## diamond cubic Si (space group Fd-3m), Pt on Si's site, in its lowest form at each charge
HSE06 results
remark: the spin is unsure; a charge isn't stable at this strain
formation energy shift for q = -1 at EF = EV under -2% in-plane biaxial strain on (001), energetically preferred orientation: -359 meV